DFT results

Crystal	Case	Functional	Remark	Result
Ru (0001), bare	reaction Si(NCO)4 → Si(NCO)3* + NCO* at a full inhibitor layer of (dimethylamino)trimethylsilane (bound by SiMe3(NMe2) → SiC5H14N* + ½ H2; 1.9 per nm²), less one molecule per cell,, lateral cell area 1.57 nm², under 10 Pa of gas	transition-state theory on r2SCAN+rVV10	not checked against measurements; an unconfirmed saddle; with estimated vibrations	Arrhenius activation energy of the reaction from the adsorbed state (250 °C) 1.56 eV; log10 of the prefactor of the reaction from the adsorbed state in s⁻¹ (250 °C) 13.1; log10 of the rate constant of the reaction from the adsorbed state in s⁻¹ (250 °C) -2.0; log10 of the reverse rate constant in s⁻¹ (250 °C) 7.2; log10 of the forward rate per site in s⁻¹, ignoring the reverse reaction (250 °C) -2.0
clean (100)-oriented TiN surface	reaction [CH3O]* + Mo(CO)6 → [CH3O]Mo(CO)5* + CO at a full inhibitor layer of trimethoxy(propyl)silane (bound by Si(nPr)(OMe)3 → SiC5H13O2* + CH3O*; 1.7 per nm²), less one molecule per cell,, lateral cell area 1.78 nm², under 10 Pa of gas	transition-state theory on optB88-vdW//r2SCAN+rVV10	not checked against measurements; an upper limit; other bonds change too; with estimated vibrations	Arrhenius activation energy of desorption of the gaseous product (250 °C) 1.10 eV; log10 of the rate constant of desorption of the gaseous product in s⁻¹ (250 °C) 6.7
amorphous HfO2 with 6.7 OH per nm²	reaction O-H* + ZrCl4 → O-ZrCl3* + HCl at a full inhibitor layer of aniline (bound by aniline + OH* → C6H6N* + H2O; 4.2 per nm²), less one molecule per cell,, 1.19 nm² cell	rev-vdW-DF2//r2SCAN+rVV10	not checked against measurements; one patch of a glass that a learned potential made	transition-state energy (relative to the separated reactants) -0.19 eV; activation barrier (from the adsorbed state) 1.12 eV; shift of the transition-state energy by the inhibitor (inhibited less uninhibited surface, each at its best site) 1.13 eV; reaction energy (from the separated reactants to the adsorbed products) -0.39 eV; reaction energy (from the separated reactants to the separated products) -0.69 eV
Cu (111), bare	reaction Hf(MeCp)2Me2 → Hf(MeCp)2Me* + Me* (Hf(MeCp)2Me2 = dimethylbis(methylcyclopentadienyl)hafnium), lateral cell area 1.48 nm², under 10 Pa of gas	transition-state theory on rev-vdW-DF2//r2SCAN+rVV10	this method missed its lab check on sticking probabilities; the product can fall back, so it assumes a further step that takes 1 s	log10 of the net rate per site in s⁻¹, ignoring competing reactions (150 °C) -6.8; log10 of the net rate per site in s⁻¹, ignoring competing reactions (250 °C) -8.2; log10 of the net rate per site in s⁻¹, ignoring competing reactions (350 °C) -9.1; log10 of the net rate per site in s⁻¹, ignoring competing reactions (450 °C) -9.8
pristine C54-TiSi2(001)	MoCl5 adsorbed on a full inhibitor layer of 3-hexyne (bound by hexyne → C6H9* + H*; 2.6 per nm²), less one molecule per cell,, lateral cell area 1.57 nm², under 10 Pa of gas	transition-state theory on r2SCAN+rVV10	not checked against measurements; the slab has a lower form; with estimated vibrations	log10 of the equilibrium fractional coverage by the intact molecule, ignoring reactions (400 °C) 0.0
amorphous SiO2 with 4.1 OH/nm²	reaction O-H* + Mo(MeCp)(CO)2(NO) → O-Mo(CO)2(NO)* + MeCpH (Mo(MeCp)(CO)2(NO) = dicarbonyl(methylcyclopentadienyl)(nitrosyl)molybdenum) at a full inhibitor layer of (dimethylamino)trimethylsilane (bound by SiMe3(NMe2) + H* → SiC3H9* + C2H7N; 2.8 per nm²), 1.45 nm² supercell	ωB97M-V//r2SCAN+rVV10	not checked against measurements; one patch of a glass that a learned potential made; the slab has a lower form	reaction energy (from the separated reactants to the adsorbed products) 1.18 eV; reaction energy (from the separated reactants to the separated products) 1.10 eV
bare W(110)	reaction Mo(NMe2)4 → C8H23MoN4* + H* (by C-H scission; Mo(NMe2)4 = tetrakis(dimethylamido)molybdenum) at a full inhibitor layer of aniline (bound by aniline → C6H6N* + ½ H2; 2.7 per nm²), 1.48 nm² cell, gas at 10 Pa	transition-state theory on r2SCAN+rVV10	not checked against measurements; the inhibitors move aside, over an unknown barrier; with estimated vibrations	Arrhenius activation energy of the reaction from the adsorbed state (250 °C) 0.90 eV; log10 of the prefactor of the reaction from the adsorbed state in s⁻¹ (250 °C) 8.6; log10 of the rate constant of the reaction from the adsorbed state in s⁻¹ (250 °C) -0.1; log10 of the reverse rate constant in s⁻¹ (250 °C) 5.7; log10 of the reaction probability per collision (250 °C) -12.0
bare amorphous Al2O3	tetrakis(tert-butoxo)hafnium adsorbed, 1.11 nm² cell	transition-state theory on rev-vdW-DF2//r2SCAN+rVV10	this method missed its lab check on desorption; crowded by its periodic images; one patch of a glass that a learned potential made	Arrhenius activation energy of molecular desorption (250 °C) 3.23 eV; log10 of the rate constant of molecular desorption in s⁻¹ (150 °C) -15.2; log10 of the rate constant of molecular desorption in s⁻¹ (250 °C) -7.9; log10 of the rate constant of molecular desorption in s⁻¹ (350 °C) -2.9; log10 of the rate constant of molecular desorption in s⁻¹ (450 °C) 0.7
wurtzite-type CoO(0001) surface with a bridging OH coverage of 5.7 nm⁻² (model of the native oxide of Co)	reaction C3H9OSi* + H2 → C3H10OSi + H* at a full inhibitor layer of (dimethylamino)trimethylsilane (bound by SiMe3(NMe2) + H* → SiC3H9* + C2H7N; 2.8 per nm²), lateral cell area 1.40 nm², under 10 Pa of gas	transition-state theory on r2SCAN+rVV10	this method missed its lab check on layers' densities and losses	log10 of the reverse rate constant in s⁻¹ (250 °C) 12.2; Arrhenius activation energy of desorption of the gaseous product (250 °C) 0.99 eV; log10 of the prefactor of desorption of the gaseous product in s⁻¹ (250 °C) 18.2; log10 of the rate constant of desorption of the gaseous product in s⁻¹ (250 °C) 8.6; log10 of the reaction probability per collision (250 °C) -12.9
adsorbate-free Cu(111) against model SiOCH (methylated a-SiO2, 2.8 Si-bound CH3 and 1.4 OH per square nanometre)	initial uptake of tris(tert-butoxy)(hydroxy)silane with no inhibitor, precursor partial pressure 10 Pa	transition-state theory on rev-vdW-DF2//r2SCAN+rVV10 (no better than guessing on published processes)	this method missed its lab check on sticking probabilities; first steps on ideal surfaces, not a film's selectivity; one patch of a glass that a learned potential made; the slab may have a lower form; this approach missed its lab check on selectivity	log10 of the uptake rate on Cu(111) over that on SiOCH (150 °C) 6.3; log10 of the uptake rate on Cu(111) over that on SiOCH (250 °C) 5.5; log10 of the uptake rate on Cu(111) over that on SiOCH (350 °C) 5.1
Co (0001), bare	MoCl5 adsorbed on a full inhibitor layer of butanethiol (bound by BuSH → C4H9S* + ½ H2; 6.1 per nm²), 1.47 nm² supercell	optB88-vdW//r2SCAN+rVV10	not checked against measurements; the adsorbed precursor is ionized, so this holds only at about one per cell	molecular adsorption energy (negative if bound) -1.20 eV
Mo (110), bare	MoO2Cl2 adsorbed on a full inhibitor layer of benzenethiol (bound by PhSH → C6H5S* + ½ H2; 2.0 per nm²), lateral cell area 1.54 nm², under 10 Pa of gas	transition-state theory on r2SCAN+rVV10	not checked against measurements; the inhibitors move aside, over an unknown barrier; with estimated vibrations	log10 of the equilibrium fractional coverage by the intact molecule, ignoring reactions (400 °C) 0.0
(2×1)-reconstructed Si(100) with each dimer capped by one OH and one H (OH groups all on the same side of the row)	reaction Si-H* + RuCp2 → Si-Ru(C5H5)* + CpH (with further changes of bonds; RuCp2 = bis(cyclopentadienyl)ruthenium), 1.18 nm² supercell	HSE06-D3(BJ)//r2SCAN+rVV10	not checked against measurements; the gaseous product is hardly bound there	reaction energy (from the separated reactants to the adsorbed products) 1.40 eV
H-terminated Si0.5Ge0.5(100)-(2×1) (one H per dimer atom)	tetrakis(ethylmethylamido)hafnium adsorbed, 1.22 nm² supercell	r2SCAN+rVV10	crowded by its periodic images; one random arrangement of the alloy	change in the cell's dipole moment on adsorption (positive if its positive end points outward) 0.16 e Å; zero-point correction to the adsorption energy 0.01 eV; harmonic entropy of adsorption (250 °C, 1 bar) -222 J/(mol K)
Cl- and NH-capped β-Si3N4(0001) (6.0 and 6.0 sites/nm², respectively)	bis(cyclopentadienyl)ruthenium adsorbed, 1.50 nm² supercell	optB88-vdW//r2SCAN+rVV10	not checked against measurements	molecular adsorption energy (negative if bound) -0.56 eV
hydroxylated hexagonal La2O3(0001), with 10.0 OH per nm²	reaction MoO2Cl2 → MoO2Cl* + Cl* at a full inhibitor layer of aniline (bound by aniline + OH* → C6H6N* + H2O; 3.3 per nm²), less one molecule per cell,, 1.20 nm² cell	rev-vdW-DF2//r2SCAN+rVV10	not checked against measurements; from a constrained structure, not a true saddle; the slab has a lower form; the surface has many forms, and lower ones may exist	transition-state energy (relative to the separated reactants) -1.07 eV; activation barrier (from the adsorbed state) 0.29 eV; shift of the transition-state energy by the inhibitor (inhibited less uninhibited surface, each at its best site) 1.59 eV
amorphous Ta2O5 with 4.7 OH/nm²	reaction MoCl5 → MoCl4* + Cl* at a full inhibitor layer of butanethiol (bound by BuSH + OH* → C4H9S* + H2O; 3.1 per nm²), less one molecule per cell,, lateral cell area 1.27 nm², under 10 Pa of gas	transition-state theory on rev-vdW-DF2//r2SCAN+rVV10	not checked against measurements; from a constrained structure, not a true saddle; in the adsorbed product the ligand only bridges to the surface; no saddle was found; one patch of a glass that a learned potential made; other bonds change too; the inhibitors move aside, over an unknown barrier; the product can fall back, so it assumes a further step that takes 1 s; the slab has a lower form; with estimated vibrations	log10 of the net rate per site in s⁻¹, ignoring competing reactions (250 °C) -3.4; log10 of the net rate per site in s⁻¹, ignoring competing reactions (400 °C) -5.7; log10 of the net rate per site in s⁻¹, ignoring competing reactions (550 °C) -7.1
disordered RuO2 layer on Ru(0001), with 3.8 OH per nm² (a model of ruthenium's native oxide)	trimethylaluminium adsorbed, 1.57 nm² supercell	transition-state theory on rev-vdW-DF2//r2SCAN+rVV10	not checked against measurements; a lower, reacted state exists; includes a change of the surface's moments; includes a rearrangement of the surface; its electronic state is in doubt; one patch of a glass that a learned potential made	Arrhenius activation energy of molecular desorption (250 °C) 1.60 eV; log10 of the rate constant of molecular desorption in s⁻¹ (150 °C) 0.7; log10 of the rate constant of molecular desorption in s⁻¹ (250 °C) 4.4; log10 of the rate constant of molecular desorption in s⁻¹ (350 °C) 6.9; log10 of the rate constant of molecular desorption in s⁻¹ (450 °C) 8.6
amorphous TiO2 with 4.1 OH/nm²	reaction O-H* + Mo(C6H6)2 → O-Mo(C6H6)(C6H6·H)*, 1.46 nm² supercell	optB88-vdW//r2SCAN+rVV10	not checked against measurements; a structure isn't fully relaxed; one patch of a glass that a learned potential made	reaction energy (from the separated reactants to the adsorbed products) -1.29 eV
amorphous MoO3 slab with a surface OH density of 4.1 per nm², modeling the native oxide on molybdenum	reaction O-[C4H12NSi]* + Ru(EtCp)2 → O-Ru(EtCp)* + [C4H12NSi]EtCp (Ru(EtCp)2 = bis(ethylcyclopentadienyl)ruthenium) at a full inhibitor layer of bis(dimethylamino)dimethylsilane (bound by SiMe2(NMe2)2 + H* → SiC4H12N* + C2H7N; 2.0 per nm²), less one molecule per cell,, lateral cell area 1.46 nm², under 10 Pa of gas	transition-state theory on rev-vdW-DF2//r2SCAN+rVV10	not checked against measurements; from a constrained structure, not a true saddle; its electronic state is in doubt; one patch of a glass that a learned potential made; the adsorbed precursor is ionized, so this holds only at about one per cell; with estimated vibrations	log10 of the net rate per site in s⁻¹, ignoring competing reactions (150 °C) -31.7; log10 of the net rate per site in s⁻¹, ignoring competing reactions (250 °C) -25.8; log10 of the net rate per site in s⁻¹, ignoring competing reactions (350 °C) -21.8
GaN(0001) with a mixed 3:1 OH:H2O termination, one group on every top Ga atom	reaction O-H* + MoO2Cl2 → O-MoOCl2(OH)*, 1.05 nm² supercell	optB88-vdW//r2SCAN+rVV10	r2SCAN+rVV10 missed its lab check on barriers; other bonds change too; the polar slab has an unscreened field; the slab has a lower form	transition-state energy (relative to the separated reactants) -0.63 eV
clean (100)-oriented TiC surface	reaction Ru(EtCp)2 → Ru(EtCp)* + EtCp* (Ru(EtCp)2 = bis(ethylcyclopentadienyl)ruthenium), 1.21 nm² supercell	rev-vdW-DF2//r2SCAN+rVV10	not checked against measurements	reaction energy (from the separated reactants to the adsorbed products, with the surface annealed) -0.61 eV
Rh (111), bare	reaction Hf(NMe2)4 → C8H23HfN4* + H* (by C-H scission; Hf(NMe2)4 = tetrakis(dimethylamido)hafnium) at a full inhibitor layer of (dimethylamino)trimethylsilane (bound by SiMe3(NMe2) → SiC5H14N* + ½ H2; 2.0 per nm²), lateral cell area 0.99 nm², under 10 Pa of gas	transition-state theory on rev-vdW-DF2//r2SCAN+rVV10	not checked against measurements; assumes that the H is carried off; its electronic state is in doubt; r2SCAN+rVV10's magnetism here may be an artefact; with estimated vibrations	log10 of the net rate per site in s⁻¹, ignoring competing reactions (150 °C) -6.2; log10 of the net rate per site in s⁻¹, ignoring competing reactions (250 °C) -6.3; log10 of the net rate per site in s⁻¹, ignoring competing reactions (350 °C) -6.4